Simulation summary

Q: What does DFT-LDA give for SnGe (space group R-3m)?
A: The average DOS within approximately ±0.4 eV of the Fermi level is 0.197 states/eV per atom.

Task: estimate the DFT (r2SCAN) result for a neutral Sn vacancy in ordered Sn₀.₂₅Ge₀.₇₅ (space group P3m1, No. 156) (periodic cell with 36 atoms).
Answer: average DOS within approximately ±0.4 eV of the Fermi level 0.185 states/eV per atom